First-principles data

CaY2HfAs4 in P2/m, #10, substitutional Ta on the Hf site, substituted fraction x = 1/4 by AM05 (remark: doubtful: it includes the strain energy of another functional's geometry) => energy of substitution 1.80 eV
zircon-type lutetium orthovanadate in I41/amd, #141, substitutional Ta on the Lu site, substituted fraction x = 1/6 by HSE06 hybrid DFT => energy of substitution 3.65 eV
InAsS in P21/m, #11, substitutional Cd on the In site, substituted fraction x = 1/8 by HSE06 hybrid DFT (remark: doubtful: it includes the strain energy of another functional's geometry) => energy of substitution -0.14 eV
Al3AsSb2 in Pm, #6, substitutional Mg on the Al site (site 4 of 6), substituted fraction x = 1/12 by DFT-LDA (remark: doubtful: it includes the strain energy of another functional's geometry) => energy of substitution 0.30 eV
MgMoF6 in C2/m, #12, substitutional O on the F site (site 1 of 2), substituted fraction x = 1/24 by r2SCAN+rVV10 => energy of substitution 0.52 eV
Ba2Mg3Al in R-3m, #166, substitutional Pb on the Al site, substituted fraction x = 1/4 by MACE-MPA-0 (machine-learned potential) => energy of substitution -0.94 eV
cobalt distannide in I4/mcm, #140, substitutional Pb on the Sn site, substituted fraction x = 1/16 by DFT (PBEsol) => energy of substitution 0.71 eV
Sc3Ru2Ni in P4/mmm, #123, substitutional Zn on the Ni site, substituted fraction x = 1/4 by r2SCAN meta-GGA => energy of substitution 0.20 eV
MgScNi in P31m, #157, substitutional Cu on the Ni site (9-fold site), substituted fraction x = 1/9 by DFT (PBEsol) => energy of substitution 0.32 eV
TiIr3 in P63/mmc, #194, substitutional Mo on the Ti site, substituted fraction x = 1/6 by HSE06 hybrid DFT => energy of substitution 0.97 eV
MgCd3Hg2Te6 in C2, #5, substitutional Al on the Hg site (site 2 of 2), substituted fraction x = 1/6 by PET-MAD-S 1.6 (machine-learned potential) => energy of substitution -0.67 eV
Sc6PTe3Se2 in C2/m, Y substituting for Sc (site 2 of 2), 1 in 18 by PET-OMat-S (machine-learned potential) => energy of substitution -0.26 eV
Sc6GeSe2S3 in C2/m, #12, substitutional Hf on the Sc site (site 2 of 2), substituted fraction x = 1/18 by DFT (PBEsol) => energy of substitution 1.21 eV
TaWMo2N4 in P-3m1, Mn substituting for Mo, 1 in 8 by r2SCAN+rVV10 => energy of substitution 0.04 eV
SrCu2O2 in I41/amd, #141, substitutional B on the Cu site, substituted fraction x = 1/12 by WC (remark: doubtful: it includes the strain energy of another functional's geometry) => energy of substitution -0.55 eV
ScZrBi in I4/mmm, Ta substituting for Zr, 1 in 10 by r2SCAN meta-GGA => energy of substitution 0.90 eV
Mg9LaY2 in R-3m, #166, substitutional Sr on the La site, substituted fraction x = 1/4 by r2SCAN meta-GGA => energy of substitution 0.16 eV
In3Ga3AlAs7 in Cm, #8, substitutional Zn on the Ga site (site 2 of 3), substituted fraction x = 1/9 by DFT (PBEsol) (remark: doubtful) => energy of substitution 0.59 eV
ordered Sn0.375Ge0.625Se0.25Te0.75 in Cm, #8, substitutional I on the Te site (site 1 of 6), substituted fraction x = 1/18 by r2SCAN+SOC (remark: doubtful: it includes the strain energy of another functional's geometry) => energy of substitution 0.48 eV
hexagonal vanadium diboride, substitutional Cl on the B site, substituted fraction x = 1/16 by DFT-LDA (remark: doubtful: it includes the strain energy of another functional's geometry) => energy of substitution 8.57 eV
Hf5Ge3 in P63/mcm, #193, substitutional In on the Hf site (8-fold site), substituted fraction x = 1/20 by optPBE-vdW => energy of substitution 2.25 eV
alpha-molybdenum diboride in P6/mmm, #191, substitutional Br on the B site, substituted fraction x = 1/16 by r2SCAN+SOC => energy of substitution 6.07 eV
chalcopyrite copper gallium telluride, substitutional Mg on the Cu site, +2% biaxial strain in the (001) plane, 1/8 doping by SevenNet-l3i5 (machine-learned potential) => energy of substitution -1.16 eV
CaAl2SiO6 in Cc, #9, substitutional Zn on the Al site (4-fold site), substituted fraction x = 1/8 by DFT (PBEsol) => energy of substitution 6.27 eV
BaNbNiAs2 in I-4m2, #119, substitutional P on the As site, substituted fraction x = 1/10 by optPBE-vdW (remark: doubtful: it includes the strain energy of another functional's geometry) => energy of substitution -0.42 eV
ordered GaTe0.375Se0.5S0.125 in P1, #1, substitutional Br on the Te site (site 1 of 3), substituted fraction x = 1/6 by HSE06+D3(BJ) (remark: doubtful: it includes the strain energy of another functional's geometry) => energy of substitution 0.73 eV
Si8C5Ge3 in Cm, #8, substitutional As on the Ge site (site 1 of 3), substituted fraction x = 1/6 by rev-vdW-DF2 (remark: doubtful: it includes the strain energy of another functional's geometry) => energy of substitution 0.07 eV
PtZn2Al in P63/mmc, #194, substitutional Si on the Al site, substituted fraction x = 1/8 by PET-MAD-S 1.6 (machine-learned potential) => energy of substitution 0.69 eV
zirconium vanadate in Pa-3, #205, substitutional Fe on the Zr site, substituted fraction x = 1/4 by r2SCAN+rVV10 => energy of substitution 8.31 eV
niobium gallium carbide MAX phase in P63/mmc, #194, substitutional Si on the Ga site, substituted fraction x = 1/8 by r2SCAN+SOC => energy of substitution 0.12 eV
Ge in P43212, Zn substituting for Ge (site 1 of 2), 1 in 48 by r2SCAN meta-GGA => energy of substitution 1.35 eV
wolframite-type magnesium tungstate in P2/c, #13, substitutional Ni on the Mg site, substituted fraction x = 1/8 by DFT (PBEsol) => energy of substitution 4.77 eV